Calculated properties

r²SCAN+U run on HfMnSr2O6 [I4/m] finished: magnitude of the spin contribution to the manganese magnetic moment in the presence of SOC = 2.57 Bohr magnetons
DFT-r2SCAN run on Ni2IrZn6 [P-3m1] finished: heat of formation = -0.16 eV per atom